AlLa4Sn3 in Pmm2, Ge_Al, 1 in 4 by r²SCAN => substitutional energy -0.83 eV
Pb7Se5Te2 in C2/m by GGA-PBEsol => length of lattice vector a 7.584 Å, b lattice parameter 4.384 Å, c 25.18 Å
FeRh4ZnSnPb in I-4m2 by BEEF-vdW => average DOS within approximately ±0.4 eV of the Fermi level 0.615 states/eV per atom, spin polarisation in the vicinity of the Fermi level -50.86 %, max. atomic spin moment ms 3.085 Bohr magnetons
Co4CuNi(11-20) surface in P3m1, 3.7 Å film by r²SCAN => average DOS within approximately ±0.2 eV of the Fermi level 0.775 states/eV per atom, spin polarisation in the vicinity of the Fermi level -64.92 %, max. atomic spin moment ms 2.173 Bohr magnetons
YIr4Ga6, (001) film, about 9 Å thick (on the ordered crystal's own axes) by GGA-PBEsol => length of lattice vector a 6.495 Å, mean NN distance 2.498 Å, thickness d from the bottommost to the topmost atom 8.159 Å
Cs2SeF2Cl4 in I4/mmm, neutral Cl interstitial, 36-atom cell by HSE => calculated HOMO-LUMO gap 0.000 eV, total magnetic moment per cell 1 Bohr magnetons, max. atomic spin moment ms 0.526 Bohr magnetons
As2GeTe4 in R-3m, Sc_Te (3-fold site), 1 in 16 by LDA (remark: doubtful: it includes the strain energy of another functional's geometry) => substitutional energy -1.15 eV
In3Ru, (100)-cut slab, about 7 Å thick, with Ga for the outermost In by BEEF-vdW => work function 4.29 eV
CaCuGaLa in F-43m by HSE12s => average DOS within approximately ±0.2 eV of the Fermi level 0.569 states/eV per atom, ⟨vF⟩ 4.933 10⁵ m/s
S5Se5Sn3Zr2 in P3m1, V_Zr^0 (next to 6 S), 45-atom cell, from the pure elements by LDA (remark: doubtful: it includes the strain energy of another functional's geometry) => E_form 8.12 eV
LaRhSn in P-62m, (10-10) surface, 6.4 Å film by HSE => average DOS within approximately ±0.2 eV of the Fermi level 0.469 states/eV per atom
AuLi7N2 in Cmmm, V_Li^0 (12-fold site), 40-atom cell by HSE => calculated maximum bandgap in the neighbourhood of the Fermi energy 0.204 eV, calculated HOMO-LUMO gap 0.204 eV, total magnetic moment per cell 1 Bohr magnetons, max. atomic spin moment ms 0.471 Bohr magnetons